DFT results

Compound	Symmetry	System	Functional	Remark	Result
theta-aluminum oxide	-	palladium at an interstitial site, in the lowest form on its migration path	DFT-PBEsol	a rival form or path lies close; not checked against measurements	relaxation volume in charge state +2 with the Fermi level at the valence band maximum 14.3 Å^3; defect relaxation volume in charge state +2 at E_F = E_CBM 28.6 Å^3
c-silicon	-	defect pair of substitutional selenium and hydrogen at an interstitial site, in its lowest form at each charge	DFT-HSE06	-	defect relaxation volume for q = 0 8.1 Å^3; biaxial strain coefficient of the formation energy, (001) plane, tensile strain positive, charge state q = 0 -62 meV/%; strain sensitivity of the defect formation energy under [110] uniaxial tensile stress, signed minimum over orientations (q = 0) -30 meV/%; maximum ∂E_form/∂ε over orientations, uniaxial tension along [110] with lateral relaxation, charge state 0 -28 meV/%
cubic indium phosphide	F-43m	tantalum at the indium position, in its lowest form at each charge	DD-r2SCAN	-	relaxation volume in charge state +1 with the Fermi level at the valence band maximum -2.9 Å^3; defect relaxation volume in charge state +1 at E_F = E_CBM 11.2 Å^3; biaxial strain coefficient of the defect formation energy ((001) plane, tensile positive), lowest value over all orientations, charge state +1, Fermi energy at the valence-band edge 7 meV/%; largest (most positive) strain derivative of the formation energy among defect orientations, (001) biaxial tension, charge state +1, Fermi level at the valence band maximum 20 meV/%; lowest slope of formation energy vs. tensile strain among defect orientations, uniaxial stress along [110], charge +1, Fermi level at the valence band maximum 4 meV/%; strain coefficient of the formation energy (tension positive) for uniaxial loading along [110] with free lateral relaxation, most positive over orientations, charge +1, Fermi level at E_V 10 meV/%
monoclinic hafnia	-	defect pair of scandium at the hafnium position and yttrium at the hafnium position, in its lowest form at each charge	DFT-HSE06	not checked against measurements	defect relaxation volume for q = 0 7.6 Å^3; biaxial strain coefficient of the formation energy, (001) plane, tensile strain positive, charge state q = 0 -133 meV/%; slope of defect formation energy vs. axial tensile strain, uniaxial stress in the [100] direction, q = 0 -75 meV/%